Computed values

Ni3Cu3Sn2 in #187 by MACE-MPA-0 (machine-learned potential) => formation energy from the elements -0.10 eV per atom
Ta3NbC2 in #156 by MS2 (remark: doubtful: it includes the strain energy of another functional's geometry) => formation energy from the elements -0.58 eV per atom
KNa3I4 in #221 by PBEsol => formation energy from the elements -1.45 eV per atom
Nb2CN in P-6m2 by PBEsol => formation energy from the elements -0.95 eV per atom
HfMoSi in #156 by PBEsol => formation energy from the elements -0.12 eV per atom
TiIrAl2 in #119 by SevenNet-0 (machine-learned potential) => formation energy from the elements -0.77 eV per atom
TiW7 in Im-3m by PBE => formation energy from the elements -0.06 eV per atom
HfTiSi in #216 by PBEsol => formation energy from the elements 0.46 eV per atom
NiOs3Al4 in #229 by rSCAN => formation energy from the elements -0.54 eV per atom
Ta3NbRu4Sb4 in #215 by PBEsol => formation energy from the elements -0.38 eV per atom
L11 PtCu in R-3m by SevenNet-l3i5 (machine-learned potential) => formation energy from the elements -0.15 eV per atom
ZrPtGe in #216 by PBE => formation energy from the elements -1.00 eV per atom
KInS2 in R-3m by r2SCAN+rVV10 (remark: doubtful: it includes the strain energy of another functional's geometry) => formation energy from the elements -1.19 eV per atom
SbBN2 in #115 by PBEsol => formation energy from the elements 0.27 eV per atom
LaLiGe in #186 by PBE (remark: doubtful: it includes the strain energy of another functional's geometry) => formation energy from the elements -0.67 eV per atom
TiTaNb2C4 in #123 by MACE-MPA-0 (machine-learned potential) => formation energy from the elements -0.68 eV per atom
GaAl2AsSb2 in #119 by PBEsol => formation energy from the elements -0.19 eV per atom
MoWC in #31 by revPBE (remark: doubtful: it includes the strain energy of another functional's geometry) => formation energy from the elements -0.11 eV per atom
RuPd3 in Pm-3m by rSCAN (remark: doubtful: it includes the strain energy of another functional's geometry) => formation energy from the elements 0.23 eV per atom
In3W in Fm-3m by PBEsol => formation energy from the elements 0.88 eV per atom
NiCuGa in #156 by PBEsol => formation energy from the elements -0.06 eV per atom
Ti2MoB6 in #166 by PBEsol => formation energy from the elements -0.91 eV per atom
ScInYN3 in #156 by PET-OMAD-S (machine-learned potential) => formation energy from the elements -1.24 eV per atom
GaIn2P3 in #156 by PBE => formation energy from the elements -0.28 eV per atom
Ta2NbRu3 in #123 by PBE (remark: doubtful: it includes the strain energy of another functional's geometry) => formation energy from the elements -0.27 eV per atom
wurtzite zinc selenide in #186 by PW91 => formation energy from the elements -0.72 eV per atom; vs measured: ZnSe (F-43m): formation enthalpy -163.2 kJ/mol (298 K)
TaNbC2 in P-4m2 by r2SCAN => formation energy from the elements -0.20 eV per atom
K2MgF4 in #139 by PET-MAD-S 1.6 (machine-learned potential) => formation energy from the elements -3.43 eV per atom
KAg3Br4 in #221 by PBEsol => formation energy from the elements -0.67 eV per atom
YRh3Al in Pm-3m by MS2 => formation energy from the elements -0.29 eV per atom
SrMg2Bi2 in #164 by PBEsol => formation energy from the elements -0.62 eV per atom
delta-Pd2Al3 by PBEsol => formation energy from the elements -0.79 eV per atom